First-principles data

Ga$_3$Ni$_2$Co (No. 123), (1 0 1) facet, 10.7 Å thick layer by DFT-r2SCAN → mean NN distance 2.417 angstrom, film thickness measured between the outermost atomic centers 9.804 angstrom, minimum nearest-neighbour distance 2.354 angstrom
NiCo$_3$ (No. 139), (1 0 0) facet, 7.0 Å thick layer by DFT-PBEsol → mean NN distance 2.386 angstrom, film thickness measured between the outermost atomic centers 5.120 angstrom, minimum nearest-neighbour distance 2.370 angstrom
L10 IrV, (1 0 1) facet, 13.1 Å thick layer by DFT-r2SCAN → mean NN distance 2.552 angstrom, film thickness measured between the outermost atomic centers 11.11 angstrom, minimum nearest-neighbour distance 2.528 angstrom
tetragonal europium ruthenium arsenide (EuRu$_2$As$_2$) (I4/mmm), (101) slab, 3.9 Å slab by DFT-PBEsol → mean NN distance 2.523 angstrom, film thickness measured between the outermost atomic centers 2.918 angstrom, minimum nearest-neighbour distance 2.358 angstrom
Ni$_8$Ti (No. 139), (1 0 0) facet, 7.4 Å thick layer by DFT-r2SCAN → mean NN distance 2.429 angstrom, film thickness measured between the outermost atomic centers 6.130 angstrom, minimum nearest-neighbour distance 2.396 angstrom
CuAu$_3$Hf$_2$, (110)-oriented film, thickness of about 7 Å, with substitution of the outermost Au by Hg by DFT-PBEsol → mean NN distance 2.769 angstrom, thickness excluding van der Waals radii 5.872 angstrom, substituent–host NN distance in the slab 2.773 angstrom
CdSnO3 (P21/m), (010) surface, 9.8 Å film by DFT-HSE06 → mean NN distance 2.008 angstrom, film thickness measured between the outermost atomic centers 8.719 angstrom, minimum nearest-neighbour distance 1.923 angstrom
CdZn3S3Se (Cm), (010) surface, 3.9 Å film by DFT-HSE06 → mean NN distance 2.301 angstrom, film thickness measured between the outermost atomic centers 2.440 angstrom, minimum nearest-neighbour distance 2.256 angstrom
CaBa$_4$Te$_5$, (11-20)-oriented film, slab thickness ca. 10 Å, Miller indices {110} in the underlying cubic lattice, Sr substitution at the outermost Ba positions by DFT-PBEsol → mean NN distance 3.201 angstrom, thickness excluding van der Waals radii 7.343 angstrom, substituent–host NN distance in the slab 3.187 angstrom
La2Ni2In (P4/mbm), (100) surface, 3.8 Å film by DFT-r2SCAN → mean NN distance 2.518 angstrom, film thickness measured between the outermost atomic centers 3.025 angstrom, minimum nearest-neighbour distance 2.444 angstrom
GaO (No. 44), (1 1 0) facet, 8.6 Å thick layer by DFT-r2SCAN → mean NN distance 1.855 angstrom, film thickness measured between the outermost atomic centers 7.545 angstrom, minimum nearest-neighbour distance 1.807 angstrom
Pd$_7$Sc$_3$ (No. 12), (1 0 0) facet, 21.1 Å thick layer by DFT-r2SCAN → mean NN distance 2.700 angstrom, film thickness measured between the outermost atomic centers 19.49 angstrom, minimum nearest-neighbour distance 2.607 angstrom
MoV$_2$O$_6$ (No. 136), (1 0 0) facet, 7.0 Å thick layer by DFT-r2SCAN → mean NN distance 1.852 angstrom, film thickness measured between the outermost atomic centers 6.808 angstrom, minimum nearest-neighbour distance 1.792 angstrom
Ga$_3$Zn$_6$Sr$_2$, (10-10)-oriented film, about 13 Å thick, orientation given in the ordered crystal's axes, with thallium in place of the outermost gallium by DFT-PBEsol → mean NN distance 2.677 angstrom, thickness excluding van der Waals radii 12.79 angstrom, substituent–host NN distance in the slab 2.845 angstrom
PbS (No. 11), (0 1 0) facet, 6.0 Å thick layer by DFT-PBEsol → mean NN distance 2.642 angstrom, film thickness measured between the outermost atomic centers 4.531 angstrom, minimum nearest-neighbour distance 2.543 angstrom
CdBiSb (P3m1), (11-20) surface, 10.6 Å film by DFT-PBEsol → mean NN distance 2.951 angstrom, film thickness measured between the outermost atomic centers 8.975 angstrom, minimum nearest-neighbour distance 2.901 angstrom
Mo$_3$TaCN (No. 44), (1 0 0) facet, 4.3 Å thick layer by DFT-r2SCAN → mean NN distance 2.113 angstrom, film thickness measured between the outermost atomic centers 2.894 angstrom, minimum nearest-neighbour distance 2.072 angstrom
Hf2Ta2NbC5 (I4/mmm), (110) surface, 9.0 Å film by DFT-r2SCAN → mean NN distance 2.173 angstrom, film thickness measured between the outermost atomic centers 6.866 angstrom, minimum nearest-neighbour distance 2.044 angstrom
HfTi2C (Cmmm), (100) surface, 6.9 Å film by DFT-r2SCAN → mean NN distance 2.123 angstrom, film thickness measured between the outermost atomic centers 4.801 angstrom, minimum nearest-neighbour distance 2.076 angstrom
Al$_2$Ga$_3$As$_5$ (No. 119), (1 0 0) facet, 6.0 Å thick layer by DFT-r2SCAN → mean NN distance 2.439 angstrom, film thickness measured between the outermost atomic centers 4.489 angstrom, minimum nearest-neighbour distance 2.415 angstrom
Sc4Ru3Fe (I4/mmm), (100) surface, 11.2 Å film by DFT-r2SCAN → mean NN distance 2.676 angstrom, film thickness measured between the outermost atomic centers 9.306 angstrom, minimum nearest-neighbour distance 2.604 angstrom
GaRhCaSr (No. 160), (11-20) facet, 8.5 Å thick layer by DFT-r2SCAN → mean NN distance 2.688 angstrom, film thickness measured between the outermost atomic centers 6.617 angstrom, minimum nearest-neighbour distance 2.370 angstrom
MoW$_2$S$_4$Te$_2$ (No. 8), atomically thin sheet, 1-layer slab by HSE06+D3 → mean NN distance 2.456 angstrom, thickness excluding van der Waals radii 3.521 angstrom, unit-cell parameter a 3.259 angstrom, b lattice parameter 16.82 angstrom
Sc2PtPdGa4, (010) film, about 8 Å thick (on the ordered crystal's own axes), with Al for the outermost Ga by DFT-PBEsol → mean NN distance 2.563 angstrom, thickness excluding van der Waals radii 6.451 angstrom, substituent–host NN distance in the slab 2.477 angstrom
MoZr$_2$Mg (No. 123), (1 1 0) facet, 4.8 Å thick layer by DFT-r2SCAN → mean NN distance 2.740 angstrom, film thickness measured between the outermost atomic centers 2.315 angstrom, minimum nearest-neighbour distance 2.632 angstrom
RbO$_2$, (100)-oriented film, thickness of about 10 Å, with substitution of the outermost Rb by K by DFT-PBEsol → mean NN distance 1.797 angstrom, thickness excluding van der Waals radii 8.020 angstrom, substituent–host NN distance in the slab 2.674 angstrom
Nb$_2$Ti$_2$CN$_3$ (No. 12), (0 1 0) facet, 4.6 Å thick layer by DFT-r2SCAN → mean NN distance 2.057 angstrom, film thickness measured between the outermost atomic centers 3.164 angstrom, minimum nearest-neighbour distance 1.979 angstrom
CuCo$_2$Zr$_2$ (No. 127), (1 0 0) facet, 13.2 Å thick layer by DFT-r2SCAN → mean NN distance 2.521 angstrom, film thickness measured between the outermost atomic centers 12.22 angstrom, minimum nearest-neighbour distance 2.463 angstrom
Ca2VO4, (010) film, about 14 Å thick (on the ordered crystal's own axes), with Pb for the outermost Ca by DFT-PBEsol → mean NN distance 2.027 angstrom, thickness excluding van der Waals radii 12.66 angstrom, substituent–host NN distance in the slab 2.320 angstrom
Sr$_4$Ba$_5$ (No. 139), (1 0 0) facet, 7.2 Å thick layer by DFT-r2SCAN → mean NN distance 4.282 angstrom, film thickness measured between the outermost atomic centers 4.979 angstrom, minimum nearest-neighbour distance 4.214 angstrom
Ga$_4$InSb$_5$ (No. 44), (0 1 0) facet, 10.9 Å thick layer by DFT-HSE06 → mean NN distance 2.656 angstrom, film thickness measured between the outermost atomic centers 9.255 angstrom, minimum nearest-neighbour distance 2.615 angstrom
Al3PAs2 (Cmc21), (110) surface, 11.9 Å film by DFT-HSE06 → mean NN distance 2.370 angstrom, film thickness measured between the outermost atomic centers 10.32 angstrom, minimum nearest-neighbour distance 2.295 angstrom